DFT results

amorphous phase of InGaZnO<sub>4</sub> (270 K/ps quench), In atom (bonded to 6 O; 3.93 Å from the defect) at an O vacancy (charge 0; the missing O was bonded to 1 In, 1 Ga and 2 Zn; nearest metals Ga at 1.5 Å, In at 1.9 Å, Zn at 2.2 Å, Zn at 2.5 Å and In at 3.5 Å)
functional: DFT-r2SCAN
remark: such values missed their lab check, which had only other elements; a learned potential made the glass
quadrupole coupling C_Q of ¹¹⁵In: 147 MHz
field-gradient asymmetry η: 0.25

a-SiO<sub>2</sub> with 4.1 F atoms/nm², etch step (*O)2SiF2 + HF(g) + HF(g) → (*O)SiF3 + *OH + HF(g) (HF breaking the Si-O back bond, with a second HF as the proton's relay), 1.45 nm² slab cell, reaction at the Si with starting bonds of 1.56 and 1.58 Å to F and 1.60 and 1.61 Å to O, of which the 1.61 Å one is cleaved
functional: rev-vdW-DF2//r²SCAN+rVV10
remark: r2SCAN+rVV10 missed its lab check on barriers; one patch of a glass that a learned potential made; one site of one small amorphous model; the surface is metastable, as it has a lower form
transition-state energy (relative to the separated reactants): -0.03 eV
reverse barrier (from the adsorbed products): 0.73 eV